We ran r2SCAN on Zr3TiO6 (space group R3) and found that its net magnetization is 0.00 μB per atom.

We ran r2SCAN on hexagonal HfMnN$_{2}$ (space group P6$_{3}$mc) and found that its stabilization energy of the most stable spin configuration found, collinear or not, relative to the trial's own configuration is 26.6 meV per magnetic atom, its energy lowering due to spin noncollinearity with the structure frozen is 40.2 meV per magnetic atom, its spin-spin angle θ$_{ij}$ of the nearest noncollinear pair is 120 degrees, its E(lowest collinear) − E(noncollinear) is 26.6 meV per magnetic atom, its noncoplanar energy gain ΔE vs. the lowest collinear or coplanar spin arrangement is 0.0 meV per magnetic atom and its E$_{FM}$ − E$_{min}$ (minimum over collinear and non-collinear orders) is 341 meV per magnetic atom.